180° domain wall on the (11-20) plane in wurtzite Ga0.750Sc0.250N, armchair-type inversion domain boundary, one disorder realization with 240 sites; r2SCAN on r2SCAN+rVV10 geometries (remark: not checked against measurements); domain wall formation energy per unit area 283 mJ/m²; average activation energy per unit wall area for moving a flat domain wall by one step 209 mJ/m²
180° domain wall of (010) orientation in HfO2 in its polar orthorhombic Pca2_1 structure, 0% a-axis and +3% b-axis strain transverse to the polar axis, tetragonal pattern maintained, polar layers in registry; PBEsol (remark: not checked against measurements); domain wall formation energy per unit area 293.6 mJ/m²; change in polarization across the wall, with oxygen staying in its cation tetrahedron 100.6 μC/cm²
180° domain wall of (010) orientation in ZrO2 in its polar orthorhombic Pca2_1 structure, tetragonal mode keeps its sign, polar-layer registry shifted by half a unit cell, lattice strain of 0% in a and -3% in b, normal to the polar direction; r2SCAN+rVV10 (remark: not checked against measurements); domain wall formation energy per unit area 368.2 mJ/m²; coherent domain-wall motion barrier per step, with O kept in its cation tetrahedron 69.8 mJ/m²; field needed for barrier-free propagation of the wall as a whole at T = 0 K (oxygen stays in the same cation tetrahedron) 3.3 MV/cm; change in polarization across the wall, with oxygen staying in its cation tetrahedron 120.8 μC/cm²; wall-normal expansion 13 pm
180° domain wall of (100) orientation in Hf0.5Zr0.5O2 in its polar orthorhombic Pca2_1 structure, with the tetragonal pattern reversed and the polar layers in register, cations ordered in planes that alternate along c; r2SCAN+rVV10 (remark: not checked against measurements); domain wall formation energy per unit area 249.7 mJ/m²; domain-wall migration barrier for a one-step move of the whole wall, oxygen crossing the cation plane 35.6 mJ/m²; field that removes the barrier for the whole wall to move at 0 K (with oxygen crossing the cation plane) 2.4 MV/cm; ΔP across the domain wall (oxygen crossing the cation plane) 134.4 μC/cm²; wall-normal expansion -6 pm
180° domain wall on the (21-30) plane in wurtzite MgSe, IDB*, kink density 1 per 2.5 cells, wall displacement via kink migration, ε_xx = ε_yy = +3% with z along the polar axis; LDA on r2SCAN+rVV10 geometries (remark: not checked against measurements); domain wall formation energy per unit area 67.2 mJ/m²; areal energy barrier for rigid domain-wall motion by one step 39.2 mJ/m²
180° domain wall on the (11-20) plane in wurtzite SiC, armchair IDB, ε_11 = ε_22 = +4% (3 = polar axis); PBEsol (remark: not checked against measurements); domain wall formation energy per unit area 432.4 mJ/m²; areal energy barrier for rigid domain-wall motion by one step 457.9 mJ/m²; ΔP between the adjacent domains 351.0 μC/cm²
180° domain wall on the (11-20) plane in wurtzite Al0.875La0.125N, armchair-type inversion domain boundary, one disorder realization with 240 sites; HSE06 on r2SCAN+rVV10 geometries (remark: not checked against measurements); domain wall formation energy per unit area 252 mJ/m²; average activation energy per unit wall area for moving a flat domain wall by one step 255 mJ/m²
180° domain wall on the (11-20) plane in wurtzite ZnO, armchair IDB, ε_11 = ε_22 = +3% (3 = polar axis); PBEsol (remark: not checked against measurements); domain wall formation energy per unit area 148.2 mJ/m²; areal energy barrier for rigid domain-wall motion by one step 83.6 mJ/m²; ΔP between the adjacent domains 145.6 μC/cm²
the 180° domain wall on (21-30) in wurtzite LiI, an IDB* with a kink every 2½ cells, whose step moves those kinks; HSE06 on r2SCAN+rVV10 geometries (remark: not checked against measurements); domain wall formation energy per unit area 24.2 mJ/m²; areal energy barrier for rigid domain-wall motion by one step 18.4 mJ/m²
the 180° domain wall on (11-20) in wurtzite GaN, the armchair inversion boundary, at -4% biaxial strain across the polar axis; PBEsol (remark: not checked against measurements); domain wall formation energy per unit area 469.6 mJ/m²; areal energy barrier for rigid domain-wall motion by one step 428.6 mJ/m²; ΔP between the adjacent domains 303.2 μC/cm²
180° domain wall on the (10-10) plane in wurtzite Al0.500Mg0.250Zr0.250N, zigzag-type IDB*, one random solid-solution snapshot, N = 216 sites; r2SCAN on r2SCAN+rVV10 geometries (remark: not checked against measurements); domain wall formation energy per unit area 144 mJ/m²; average activation energy per unit wall area for moving a flat domain wall by one step 227 mJ/m²
180-degree domain wall lying in the (110) plane of tetragonal KNbO3, biaxially strained by -3% in the plane perpendicular to the polarization; LDA on r2SCAN+rVV10 geometries (remark: not checked against measurements); domain wall formation energy per unit area 48.8 mJ/m²
the 180° domain wall on (10-10) in wurtzite Al0.250Ga0.750N, the zigzag inversion boundary IDB*, one random arrangement of 216 sites; r2SCAN on r2SCAN+rVV10 geometries (remark: not checked against measurements); domain wall formation energy per unit area 315 mJ/m²; average activation energy per unit wall area for moving a flat domain wall by one step 565 mJ/m²
the 180° domain wall on (10-10) in wurtzite MgTe, the zigzag inversion boundary IDB*, at -3% biaxial strain across the polar axis; LDA on r2SCAN+rVV10 geometries (remark: not checked against measurements); domain wall formation energy per unit area 90.4 mJ/m²; areal energy barrier for rigid domain-wall motion by one step 208.2 mJ/m²
180° domain wall on the (21-30) plane in wurtzite BN, IDB*, kink density 1 per 2.5 cells, wall displacement via kink migration, ε_xx = ε_yy = +4% with z along the polar axis; LDA on r2SCAN+rVV10 geometries (remark: not checked against measurements); domain wall formation energy per unit area 809.9 mJ/m²; areal energy barrier for rigid domain-wall motion by one step 606.9 mJ/m²
the 180° domain wall on (10-10) in wurtzite Al0.917In0.083N, the zigzag inversion boundary IDB*, one random arrangement of 216 sites; PBEsol on r2SCAN+rVV10 geometries (remark: not checked against measurements); domain wall formation energy per unit area 240 mJ/m²; average activation energy per unit wall area for moving a flat domain wall by one step 536 mJ/m²
180° domain wall of (010) orientation in Hf0.500Zr0.500O2 in its polar orthorhombic Pca2_1 structure, tetragonal distortion pattern preserved across the wall, polar layers aligned, single random configuration of 216 sites; LDA on r2SCAN+rVV10 geometries (remark: not checked against measurements); domain wall formation energy per unit area 405 mJ/m²; mean barrier for the wall to move one step, held flat (with oxygen staying in its cation tetrahedron) 31 mJ/m²
180° domain wall on the (11-20) plane in wurtzite Al0.583Ga0.417N, armchair-type inversion domain boundary, one disorder realization with 240 sites; HSE06 on r2SCAN+rVV10 geometries (remark: not checked against measurements); domain wall formation energy per unit area 326 mJ/m²; average activation energy per unit wall area for moving a flat domain wall by one step 326 mJ/m²
180° domain wall on the (10-10) plane in wurtzite Ga0.500Sc0.500N, zigzag-type IDB*, one random solid-solution snapshot, N = 216 sites; HSE06 on r2SCAN+rVV10 geometries (remark: not checked against measurements); domain wall formation energy per unit area 164 mJ/m²; average activation energy per unit wall area for moving a flat domain wall by one step 163 mJ/m²
180° domain wall of (010) orientation in Zr0.982Si0.018O2 in its polar orthorhombic Pca2_1 structure, tetragonal distortion of opposite sign in the two domains, polar layers at the same height, Pbca locally, 1 random configuration, cell size 168 sites; r2SCAN+rVV10 (remark: not checked against measurements); domain wall formation energy per unit area -20 mJ/m²
90° head-to-tail DW on (101) in o-Hf0.75Zr0.25O2 (Pca2_1), a twin that exchanges a and c, by the operation (c,-b,a), cations ordered with one Zr in each 12-atom cell; HSE06 on r2SCAN+rVV10 geometries (remark: not checked against measurements); domain wall formation energy per unit area 593.2 mJ/m²; coherent domain-wall motion barrier per step, with O kept in its cation tetrahedron 58.7 mJ/m²
180° domain wall on the (11-20) plane in wurtzite Al0.667Gd0.333N, armchair-type inversion domain boundary, one disorder realization with 240 sites; r2SCAN+rVV10 (remark: not checked against measurements); domain wall formation energy per unit area 219 mJ/m²; average activation energy per unit wall area for moving a flat domain wall by one step 185 mJ/m²
180° domain wall on the (10-10) plane in wurtzite Ga0.667Y0.333N, zigzag-type IDB*, one random solid-solution snapshot, N = 216 sites; r2SCAN on r2SCAN+rVV10 geometries (remark: not checked against measurements); domain wall formation energy per unit area 161 mJ/m²; average activation energy per unit wall area for moving a flat domain wall by one step 315 mJ/m²
the 180° domain wall on (11-20) in wurtzite Al0.500Mg0.250Zr0.250N, the armchair inversion boundary, one random arrangement of 240 sites; r2SCAN+rVV10 (remark: not checked against measurements; the walls aren't all flat); domain wall formation energy per unit area 173 mJ/m²; average activation energy per unit wall area for moving a flat domain wall by one step 105 mJ/m²
the 180° domain wall on (11-20) in wurtzite Al0.750Mg0.125Hf0.125N, the armchair inversion boundary, one random arrangement of 240 sites; HSE06 on r2SCAN+rVV10 geometries (remark: not checked against measurements); domain wall formation energy per unit area 256 mJ/m²; average activation energy per unit wall area for moving a flat domain wall by one step 190 mJ/m²
180-degree domain wall lying in the (100) plane of tetragonal BaTiO3, biaxially strained by -2.5% in the plane perpendicular to the polarization; HSE06 on r2SCAN+rVV10 geometries (remark: not checked against measurements); domain wall formation energy per unit area 28 mJ/m²
180° domain wall on the (10-10) plane in wurtzite Al0.667Zn0.167Hf0.167N, zigzag-type IDB*, one random solid-solution snapshot, N = 216 sites; r2SCAN on r2SCAN+rVV10 geometries (remark: not checked against measurements); domain wall formation energy per unit area 184 mJ/m²; average activation energy per unit wall area for moving a flat domain wall by one step 328 mJ/m²
180° domain wall on the (10-10) plane in wurtzite InN, zigzag-type domain wall, IDB* configuration, strained biaxially by +2% transverse to the polar axis; r2SCAN (remark: not checked against measurements; one structure has almost no gap); domain wall formation energy per unit area 185.4 mJ/m²; areal energy barrier for rigid domain-wall motion by one step 281.7 mJ/m²
180° domain wall on the (11-20) plane in wurtzite CdSe, armchair IDB, ε_11 = ε_22 = -3% (3 = polar axis); r2SCAN (remark: not checked against measurements); domain wall formation energy per unit area 139 mJ/m²; areal energy barrier for rigid domain-wall motion by one step 117.7 mJ/m²; ΔP between the adjacent domains 106.9 μC/cm²
180° domain wall on the (10-10) plane in wurtzite Al0.667Mg0.167Hf0.167N, zigzag-type IDB*, one random solid-solution snapshot, N = 216 sites; PBEsol on r2SCAN+rVV10 geometries (remark: not checked against measurements); domain wall formation energy per unit area 169 mJ/m²; average activation energy per unit wall area for moving a flat domain wall by one step 286 mJ/m²
180° domain wall on the (11-20) plane in wurtzite Al0.958Sc0.042N, armchair-type inversion domain boundary, one disorder realization with 240 sites; LDA on r2SCAN+rVV10 geometries (remark: not checked against measurements); domain wall formation energy per unit area 291 mJ/m²; average activation energy per unit wall area for moving a flat domain wall by one step 281 mJ/m²
180° domain wall on the (21-30) plane in wurtzite Zn0.667Mg0.333O, IDB* wall with one kink per 2.5 unit cells, moving by kink propagation, one random alloy configuration with 216 sites; r2SCAN on r2SCAN+rVV10 geometries (remark: not checked against measurements); domain wall formation energy per unit area 173 mJ/m²